First-principles data

r²SCAN gives Na2Ca3B5O8(SO4)2(OH)2Cl in C2/c (absolute temperature 300 K) a median heat-carrier MFP of 9.2 nm and a median heat-carrier lifetime of 3.0 ps.

r²SCAN predicts that scandium carbodiimide (Sc2(CN2)3) in R-3c (absolute temperature 300 K) has a median heat-carrier MFP of 40 nm and a median heat-carrier lifetime of 11 ps.